Computed values

Task: estimate the PBEsol at r2SCAN's lattice result for Ga on Si's site next to interstitial H in diamond cubic Si (space group Fd-3m) (charge 0, Cs symmetry, local vibrational mode: the highest of 2, mainly a stretch of Si-H) (remark: rough, as the stretch pulls hard on its neighbours).
Answer: harmonic wavenumber (64-site cell, one k-point) 1977 cm-1

Task: estimate the GGA-PBEsol result for the band of the antisymmetric deformation of CH3 bonded to N (mixed with the antisymmetric deformation of CH3 bonded to C; 6 modes per cell) at the reacting site after the step N-H* + Hf(NEtMe)4 → N-Hf(NEtMe)3* + HNEtMe on NH₂-terminated α-cristobalite SiO₂(101) (4.9 NH₂/nm²) (cell area 1.6 nm²) (remark: such values missed their lab check in r2SCAN+rVV10; one of several forms of this termination; the product may have lower forms).
Answer: harmonic wavenumber (intensity-weighted mean) 1412 cm-1